With r2SCAN ΔSCF on r2SCAN+rVV10 geometries, we obtain for a C atom (bonded to H, 2 C and Hf; one of 5 alike) of intact adsorbed HfCp(NMe2)3 on La2O3(0001) (hexagonal phase, clean surface) (surface coverage 0.83 nm⁻²) (remark: not checked against measurements) an initial-state part of the C 1s shift (relative to C bonded to H, 2 C and Hf in gaseous HfCp(NMe2)3) of -0.08 eV.